Computed values

According to DFT-r2SCAN, EuMgPb2 [P4/mmm, tetragonal] has a magnitude of C_Q(Mg) of 1.02 MHz, a max. NQR freq. (Mg) of 0.306 MHz, an EFG V_zz (Pb) of -37.9 ×10²¹ V/m² and an EFG asymmetry parameter η at the Pb site of 0.95. At the r²SCAN+rVV10 level, SrAu2As4 [Fddd, orthorhombic] shows a magnitude of C_Q(As) of 137 MHz and a max. NQR freq. (As) of 70.7 MHz. At the DFT-r2SCAN level, SrScMg2 [P4/mmm, tetragonal] shows a magnitude of C_Q(Sc) of 12.7 MHz, a max. NQR freq. (Sc) of 2.73 MHz, an EFG V_zz (Mg) of -0.08 ×10²¹ V/m², an EFG asymmetry parameter η at the Mg site of 0.00, a magnitude of C_Q(Mg) of 0.378 MHz and a max. NQR freq. (Mg) of 0.113 MHz. According to r²SCAN+rVV10, C14H17ClN2OS2 [P-1] has a magnitude of C_Q(Cl) of 68.3 MHz and a max. NQR freq. (Cl) of 34.2 MHz. According to DFT-r2SCAN, Ni5Ga2Al [Cmmm, orthorhombic] has a magnitude of C_Q(Al) of 7.27 MHz and a max. NQR freq. (Al) of 2.07 MHz. According to DFT-r2SCAN, CaPdSi [Pnma, orthorhombic] has a magnitude of C_Q(Pd) of 103 MHz, a max. NQR freq. (Pd) of 29.7 MHz, an EFG V_zz (Si) of 2.08 ×10²¹ V/m² and an EFG asymmetry parameter η at the Si site of 0.17. At the DFT-r2SCAN level, LaScPd2Ge2 [P-3m1, trigonal] shows a magnitude of C_Q(Sc) of 12.0 MHz, a max. NQR freq. (Sc) of 2.57 MHz, an EFG V_zz (Pd) of 8.28 ×10²¹ V/m², an EFG asymmetry parameter η at the Pd site of 0.00, a magnitude of C_Q(Pd) of 132 MHz and a max. NQR freq. (Pd) of 39.6 MHz. At the DFT-r2SCAN level, Rb2GaB5O10·4H2O [C2221, orthorhombic] shows a magnitude of C_Q(Ga) of 8.93 MHz and a max. NQR freq. (Ga) of 5.04 MHz. At the DFT-r2SCAN level, SrSi(BO3)2 [R-3, rhombohedral] shows a magnitude of C_Q(O) of 5.21 MHz and a max. NQR freq. (O) of 1.41 MHz. At the r²SCAN+U level, CsNpI6 [R-3m, rhombohedral] shows a magnitude of C_Q(I) of 335 MHz and a max. NQR freq. (I) of 95.7 MHz. According to r²SCAN+rVV10, RbGeClF2 [P21/m, monoclinic] has a magnitude of C_Q(Ge) of 82.5 MHz, a max. NQR freq. (Ge) of 13.7 MHz, an EFG V_zz (Cl) of 11.4 ×10²¹ V/m², an EFG asymmetry parameter η at the Cl site of 0.04, a magnitude of C_Q(Cl) of 22.5 MHz and a max. NQR freq. (Cl) of 11.3 MHz. According to DFT-r2SCAN, PdCuZnAl [P4mm, tetragonal] has a magnitude of C_Q(Cu) of 4.93 MHz, a max. NQR freq. (Cu) of 2.47 MHz, an EFG V_zz (Zn) of -0.65 ×10²¹ V/m², an EFG asymmetry parameter η at the Zn site of 0.00, a magnitude of C_Q(Zn) of 1.91 MHz and a max. NQR freq. (Zn) of 0.572 MHz.